Within transition-state theory on optB88-vdW//r2SCAN+rVV10, the reaction O-H* + RuCp2 → O-Ru(C5H5)* + CpH (RuCp2 = bis(cyclopentadienyl)ruthenium) at a full inhibitor layer of bis(dimethylamino)dimethylsilane (bound by SiMe2(NMe2)2 + H* → SiC4H12N* + C2H7N; 0.7 per nm²) on methylated amorphous SiO₂ as a model for SiOCH, with 2.8 Si–CH₃ nm⁻² and 1.4 OH nm⁻² (A = 1.45 nm², P = 10 Pa) (remark: not checked against measurements; one patch of a glass that a learned potential made; the slab may have a lower form; with estimated vibrations) is found to have an Arrhenius activation energy of the surface reaction starting from the adsorbed state at 250 °C of 2.21 eV, a common logarithm of the forward reaction rate coefficient (per second, from the adsorbed state) at 250 °C of -9.3, a log10 of the reverse rate constant in s⁻¹ at 250 °C of 6.8, a kB T² d ln k_des/dT for the gaseous product at 250 °C of 1.44 eV, a log10 k_des (k_des in s⁻¹) for the gaseous product at 250 °C of 4.7 and a log10 of the reaction probability at 250 °C of -21.0.